{"compound": "AgZnGaTe3 (silver zinc gallium telluride)", "space_group": "Cm, no. 8", "system": "neutral missing Ag atom (v_Ag)", "method": "r²SCAN+rVV10", "change in total cell magnetization due to one vacancy [μB]": 0.00}
{"compound": "Ca4In2O", "space_group": "I41/amd", "method": "r²SCAN+rVV10", "total magnetic moment per atom [μB/atom]": 0.00}